DFT results

TlPuO (#129) was studied in r2SCAN, where its Fermi-level DOS projected onto Tl 6s orbitals (per eV per Tl atom) equals 0.048, its Fermi-level DOS projected onto Tl 6p orbitals (per eV per Tl atom) equals 0.53, its Fermi-level DOS projected onto Pu 6d orbitals (per eV per Pu atom) equals 0.33, its Fermi-level DOS projected onto Pu 5f orbitals (per eV per Pu atom) equals 1.58 and its Fermi-level DOS projected onto O 2p orbitals (per eV per O atom) equals 0.050. Within r2SCAN, La2Ir4InAs3 (#115) is found to have a Fermi-level DOS projected onto As 4p orbitals (per eV per As atom) of 0.28. Within r2SCAN, SrEuZn2O2S2 (#156) is found to have a Fermi-level DOS projected onto Sr 4d orbitals (per eV per Sr atom) of 0.003, a Fermi-level DOS projected onto Eu 5d orbitals (per eV per Eu atom) of 0.017, a Fermi-level DOS projected onto Eu 4f orbitals (per eV per Eu atom) of 0.98, a Fermi-level DOS projected onto Zn 3d orbitals (per eV per Zn atom) of 0.00, a Fermi-level DOS projected onto O 2p orbitals (per eV per O atom) of 0.008 and a Fermi-level DOS projected onto S 3p orbitals (per eV per S atom) of 0.005. Within r2SCAN, MgPd4Au (#65) is found to have a Fermi-level DOS projected onto Pd 4d orbitals (per eV per Pd atom) of 0.68 and a Fermi-level DOS projected onto Au 5d orbitals (per eV per Au atom) of 0.17. SrAu2In2 (#139) was studied in r2SCAN, where its Fermi-level DOS projected onto Sr 4d orbitals (per eV per Sr atom) equals 0.52, its Fermi-level DOS projected onto Au 5d orbitals (per eV per Au atom) equals 0.11, its Fermi-level DOS projected onto In 5s orbitals (per eV per In atom) equals 0.060 and its Fermi-level DOS projected onto In 5p orbitals (per eV per In atom) equals 0.59. Within r2SCAN, HfTi5Rh6 (Immm) is found to have a Fermi-level DOS projected onto Hf 5d orbitals (per eV per Hf atom) of 0.68, a Fermi-level DOS projected onto Ti 3d orbitals (per eV per Ti atom) of 1.03 and a Fermi-level DOS projected onto Rh 4d orbitals (per eV per Rh atom) of 0.36. CaLaPt2Zn4 (Amm2) was studied in r2SCAN, where its Fermi-level DOS projected onto Ca 3d orbitals (per eV per Ca atom) equals 0.43, its Fermi-level DOS projected onto La 5d orbitals (per eV per La atom) equals 0.98, its Fermi-level DOS projected onto La 4f orbitals (per eV per La atom) equals 0.14, its Fermi-level DOS projected onto Pt 5d orbitals (per eV per Pt atom) equals 0.17 and its Fermi-level DOS projected onto Zn 3d orbitals (per eV per Zn atom) equals 0.009. Within r2SCAN, La2RhIn6Sn2 (#123) is found to have a Fermi-level DOS projected onto La 5d orbitals (per eV per La atom) of 0.39, a Fermi-level DOS projected onto La 4f orbitals (per eV per La atom) of 0.15, a Fermi-level DOS projected onto Rh 4d orbitals (per eV per Rh atom) of 0.38, a Fermi-level DOS projected onto In 5s orbitals (per eV per In atom) of 0.064, a Fermi-level DOS projected onto In 5p orbitals (per eV per In atom) of 0.24 and a Fermi-level DOS projected onto Sn 5s orbitals (per eV per Sn atom) of 0.065. Within r2SCAN, Y2CuGe3 (#69) is found to have a Fermi-level DOS projected onto Y 4d orbitals (per eV per Y atom) of 0.53, a Fermi-level DOS projected onto Cu 3d orbitals (per eV per Cu atom) of 0.067, a Fermi-level DOS projected onto Ge 4s orbitals (per eV per Ge atom) of 0.013 and a Fermi-level DOS projected onto Ge 4p orbitals (per eV per Ge atom) of 0.10. Within r2SCAN, YSc2RhPd2Sn3 (#38) is found to have a Fermi-level DOS projected onto Y 4d orbitals (per eV per Y atom) of 0.48, a Fermi-level DOS projected onto Sc 3d orbitals (per eV per Sc atom) of 0.55, a Fermi-level DOS projected onto Rh 4d orbitals (per eV per Rh atom) of 0.18, a Fermi-level DOS projected onto Pd 4d orbitals (per eV per Pd atom) of 0.097, a Fermi-level DOS projected onto Sn 5s orbitals (per eV per Sn atom) of 0.011 and a Fermi-level DOS projected onto Sn 5p orbitals (per eV per Sn atom) of 0.19. Within r2SCAN, Ba2Ag3GaAl4 (#115) is found to have a Fermi-level DOS projected onto Ba 5d orbitals (per eV per Ba atom) of 0.71, a Fermi-level DOS projected onto Ag 4d orbitals (per eV per Ag atom) of 0.068, a Fermi-level DOS projected onto Ga 4s orbitals (per eV per Ga atom) of 0.047, a Fermi-level DOS projected onto Ga 4p orbitals (per eV per Ga atom) of 0.29 and a Fermi-level DOS projected onto Al 3p orbitals (per eV per Al atom) of 0.68. Ag7S2F2 (#12) was studied in r2SCAN, where its Fermi-level DOS projected onto Ag 4d orbitals (per eV per Ag atom) equals 0.028, its Fermi-level DOS projected onto S 3p orbitals (per eV per S atom) equals 0.20 and its Fermi-level DOS projected onto F 2p orbitals (per eV per F atom) equals 0.009.